With PBEsol on r2SCAN+rVV10 geometries, we obtain for rock-salt CaO with 4 Zn for Ca in 16 formula units (one quasi-random cell, stress-free, space group P1, pseudocubic axes a ≤ b ≤ c) (remark: not checked against measurements; functionals give different space groups) an average calcium Born charge along a of 2.41 e, a mean Born effective charge Z*bb of Ca of 2.40 e, a ⟨Z*cc⟩ of Ca of 2.38 e, an average zinc Born charge along a of 2.33 e, a mean Born effective charge Z*bb of Zn of 2.33 e and a ⟨Z*cc⟩ of Zn of 2.29 e.